Simulation summary

AlN (wurtzite), Ca content 25% and Ge content 25% of cation sites, fully relaxed, single Al24Ca12Ge12N48 SQS, single domain | DFT-LDA (remark: not checked against measurements) | C11 256 GPa | C12 124 GPa | C13 108 GPa | C33 244 GPa | C44 77 GPa
cation-deficient wurtzite Al0.67Sc0.33N with 6.25% of cation sites vacant to compensate Ti on 18.8% of cation sites, fully relaxed, single Al20Sc16Ti9N48 SQS, single domain | r²SCAN+rVV10 (remark: not checked against measurements) | C11 273 GPa | C12 174 GPa | C13 141 GPa | C33 121 GPa | C44 123 GPa
Ca-doped wurtzite ZnO with Ca on 8.33% of cation sites, (0001)-oriented film at 0% biaxial strain, single Zn44Ca4O48 special quasirandom structure, monodomain | DFT-LDA (remark: not checked against measurements) | C11 208 GPa | C12 134 GPa | C13 121 GPa | C33 200 GPa | C44 36 GPa
AlN (wurtzite), Mg content 16.7% and Zr content 16.7% of cation sites, (0001)-oriented film at -2% biaxial strain, single Al32Mg8Zr8N48 special quasirandom structure, monodomain | r2SCAN meta-GGA (remark: not checked against measurements) | C11 324 GPa | C12 152 GPa | C13 121 GPa | C33 284 GPa | C44 85 GPa
Sc-doped wurtzite AlN with Sc on 33.3% of cation sites, (0001)-oriented film at -3% biaxial strain, single Al32Sc16N48 special quasirandom structure, monodomain | r2SCAN meta-GGA (remark: not checked against measurements) | C11 340 GPa | C12 168 GPa | C13 137 GPa | C33 296 GPa | C44 79 GPa
polar orthorhombic (Pca21) HfO2 with La on 6.25% of the cation sites and F on 3.12% of the anion sites, stress-free, one quasi-random Hf30La2O62F2 cell, single domain, axis 1 the long one and 3 along the polarization as counted from fluorite | r2SCAN meta-GGA (remark: not checked against measurements) | C11 333 GPa | C22 389 GPa | C33 387 GPa | C23 134 GPa | C13 102 GPa | C12 135 GPa
hexagonal wurtzite AlN with a cation-site Si fraction of 2.08% and an anion-site C fraction of 2.08%, fully relaxed, single Al47SiCN47 SQS, single domain | DFT-LDA (remark: not checked against measurements) | C11 397 GPa | C12 143 GPa | C13 112 GPa | C33 371 GPa | C44 116 GPa
Al0.75Sc0.25N (wurtzite), Ca content 4.17% and Si content 4.17% of cation sites, fully relaxed, single Al32Sc12Si2Ca2N48 SQS, single domain | r2SCAN meta-GGA (remark: not checked against measurements) | C11 309 GPa | C12 144 GPa | C13 124 GPa | C33 246 GPa | C44 99 GPa
B-doped wurtzite AlN with B on 4.17% of cation sites, (0001)-oriented film at +1% biaxial strain, single Al46B2N48 special quasirandom structure, monodomain | DFT (PBEsol) (remark: not checked against measurements) | C11 367 GPa | C12 124 GPa | C13 108 GPa | C33 334 GPa | C44 117 GPa
Mg-doped wurtzite BeO with Mg on 25% of cation sites, fully relaxed, single Be36Mg12O48 SQS, single domain | r²SCAN+rVV10 (remark: not checked against measurements) | C11 334 GPa | C12 130 GPa | C13 118 GPa | C33 314 GPa | C44 107 GPa
polar orthorhombic (Pca21) ZrO2 with uncompensated vacancies on 1.56% of the O sites, (001) film at +2% biaxial strain, Zr32O63 cell, single domain, axis 1 the long one and 3 along the polarization as counted from fluorite | r2SCAN meta-GGA (remark: not checked against measurements) | C11 228 GPa | C22 351 GPa | C33 331 GPa | C23 103 GPa | C13 60 GPa | C12 65 GPa
polar Pca2₁ phase of HfO2 with 6.25 cat.% Gd and compensating vacancies on 1.56% of O sites, coherently strained (001) film, -3% biaxial, disorder represented by one Hf30Gd2O63 quasirandom cell, single ferroelectric domain, 1-axis long, 3-axis parallel to the fluorite-referenced polarization | r2SCAN meta-GGA (remark: not checked against measurements) | C11 460 GPa | C22 398 GPa | C33 435 GPa | C23 157 GPa | C13 148 GPa | C12 210 GPa
AlN (wurtzite), Sr content 25% and Ti content 25% of cation sites, fully relaxed, single Al24Sr12Ti12N48 SQS, single domain | HSE06 hybrid DFT (remark: not checked against measurements) | C11 226 GPa | C12 119 GPa | C13 98 GPa | C33 198 GPa | C44 71 GPa
Sc-doped wurtzite AlN with Sc on 8.33% of cation sites, (0001)-oriented film at -2% biaxial strain, single Al44Sc4N48 special quasirandom structure, monodomain | DFT (PBEsol) (remark: not checked against measurements) | C11 381 GPa | C12 164 GPa | C13 121 GPa | C33 359 GPa | C44 95 GPa
GaN (wurtzite), Ca content 33.3% and Ta content 16.7% of cation sites, fully relaxed, single Ga24Ca16Ta8N48 SQS, single domain | DFT-LDA (remark: not checked against measurements) | C11 193 GPa | C12 108 GPa | C13 93 GPa | C33 129 GPa | C44 54 GPa
polar Pca2₁ phase of ZrO2 with 3.12 cat.% Be and compensating vacancies on 1.56% of O sites, coherently strained (001) film, +2% biaxial, disorder represented by one Zr31BeO63 quasirandom cell, single ferroelectric domain, 1-axis long, 3-axis parallel to the fluorite-referenced polarization | r2SCAN meta-GGA (remark: not checked against measurements) | C11 186 GPa | C22 327 GPa | C33 324 GPa | C23 96 GPa | C13 51 GPa | C12 49 GPa
wurtzite GaN with La on 33.3% of the cation sites, (0001) film at -2% biaxial strain, one quasi-random Ga32La16N48 cell, single domain | r²SCAN+rVV10 (remark: not checked against measurements) | C11 193 GPa | C12 114 GPa | C13 100 GPa | C33 225 GPa | C44 34 GPa
Sb-doped wurtzite AlN with Sb on 8.33% of cation sites, fully relaxed, single Al44Sb4N48 SQS, single domain | HSE06 hybrid DFT (remark: not checked against measurements) | C11 354 GPa | C12 138 GPa | C13 100 GPa | C33 348 GPa | C44 94 GPa
polar Pca2₁ phase of HfO2 with 3.12 cat.% Mg and compensating vacancies on 1.56% of O sites, coherently strained (001) film, +3% biaxial, disorder represented by one Hf31MgO63 quasirandom cell, single ferroelectric domain, 1-axis long, 3-axis parallel to the fluorite-referenced polarization | DFT (PBEsol) (remark: not checked against measurements) | C11 149 GPa | C22 329 GPa | C33 327 GPa | C23 93 GPa | C13 40 GPa | C12 25 GPa
polar o-Hf0.5Zr0.5O2 with 6.25% of the cations replaced by Ge, coherently strained (111) film, +1% biaxial, disorder represented by one Hf15Zr15Ge2O64 quasirandom cell, single ferroelectric domain, 1-axis long, 3-axis parallel to the fluorite-referenced polarization | r2SCAN meta-GGA (remark: not checked against measurements) | C11 228 GPa | C22 371 GPa | C33 370 GPa | C23 124 GPa | C13 55 GPa | C12 90 GPa
GaN (wurtzite), Mg content 6.25% and Mo content 2.08% of cation sites, fully relaxed, single Ga44Mg3MoN48 SQS, single domain | r²SCAN+rVV10 (remark: not checked against measurements) | C11 342 GPa | C12 133 GPa | C13 98 GPa | C33 363 GPa | C44 91 GPa
Pca2₁ ZrO2 with an uncompensated oxygen-vacancy concentration of 1.56% of the O sublattice, zero stress, Zr32O63 supercell, single domain, axis 1 ∥ long axis, axis 3 ∥ P (fluorite reference) | r2SCAN meta-GGA (remark: not checked against measurements) | C11 355 GPa | C22 380 GPa | C33 363 GPa | C23 122 GPa | C13 103 GPa | C12 138 GPa
polar Pca2₁ phase of HfO2 with 6.25 cat.% Al and compensating vacancies on 1.56% of O sites, coherently strained (001) film, -1% biaxial, disorder represented by one Hf30Al2O63 quasirandom cell, single ferroelectric domain, 1-axis long, 3-axis parallel to the fluorite-referenced polarization | DFT-LDA (remark: not checked against measurements) | C11 407 GPa | C22 417 GPa | C33 433 GPa | C23 153 GPa | C13 134 GPa | C12 183 GPa
ZnO (wurtzite), Na content 4.17% and B content 4.17% of cation sites, fully relaxed, single Zn44Na2B2O48 SQS, single domain | DFT (PBEsol) (remark: not checked against measurements) | C11 196 GPa | C12 117 GPa | C13 105 GPa | C33 214 GPa | C44 37 GPa
AlN (wurtzite), Zn content 16.7% and Ge content 16.7% of cation sites, fully relaxed, single Al32Zn8Ge8N48 SQS, single domain | r2SCAN meta-GGA (remark: not checked against measurements) | C11 369 GPa | C12 130 GPa | C13 99 GPa | C33 378 GPa | C44 105 GPa
polar orthorhombic (Pca21) Hf0.5Zr0.5O2 with La on 6.25% of the cation sites and Ta on 6.25% of the cation sites, (001) film at -2% biaxial strain, one quasi-random Hf14Zr14La2Ta2O64 cell, single domain, axis 1 the long one and 3 along the polarization as counted from fluorite | r²SCAN+rVV10 (remark: not checked against measurements) | C11 431 GPa | C22 402 GPa | C33 403 GPa | C23 154 GPa | C13 144 GPa | C12 194 GPa
Gd-doped wurtzite Al0.83Sc0.17N with Gd on 4.17% of cation sites, fully relaxed, single Al38Sc8Gd2N48 SQS, single domain | r²SCAN+rVV10 (remark: not checked against measurements) | C11 329 GPa | C12 143 GPa | C13 125 GPa | C33 277 GPa | C44 100 GPa
AlN (wurtzite), Li content 8.33% and P content 8.33% of cation sites, fully relaxed, single Al40Li4P4N48 SQS, single domain | DFT-LDA (remark: not checked against measurements) | C11 345 GPa | C12 128 GPa | C13 105 GPa | C33 281 GPa | C44 104 GPa
polar orthorhombic (Pca21) HfO2 with uncompensated vacancies on 1.56% of the O sites, (111) film at 0% biaxial strain, Hf32O63 cell, single domain, axis 1 the long one and 3 along the polarization as counted from fluorite | DFT-LDA (remark: not checked against measurements) | C11 428 GPa | C22 411 GPa | C33 386 GPa | C23 137 GPa | C13 135 GPa | C12 174 GPa
cation-deficient wurtzite AlN with 4.17% of cation sites vacant to compensate Si on 12.5% of cation sites, fully relaxed, single Al40Si6N48 SQS, single domain | DFT-LDA (remark: not checked against measurements) | C11 376 GPa | C12 134 GPa | C13 105 GPa | C33 346 GPa | C44 110 GPa
La-doped wurtzite Al0.75Sc0.25N with La on 16.7% of cation sites, (0001)-oriented film at +2% biaxial strain, single Al28Sc12La8N48 special quasirandom structure, monodomain | r²SCAN+rVV10 (remark: not checked against measurements) | C11 207 GPa | C12 118 GPa | C13 111 GPa | C33 185 GPa | C44 75 GPa
polar orthorhombic (Pca21) HfO2, (101) film at -1% biaxial strain, single domain, axis 1 the long one and 3 along the polarization as counted from fluorite | DFT (PBEsol) (remark: not checked against measurements) | C11 416 GPa | C22 398 GPa | C33 393 GPa | C23 136 GPa | C13 128 GPa | C12 170 GPa